DFT results

* TaV2W3 [P4/mmm], neutral V vacancy, 24-atom cell: DFT (r2SCAN) density of states within about 0.4 eV of the Fermi level 0.831 states/eV per atom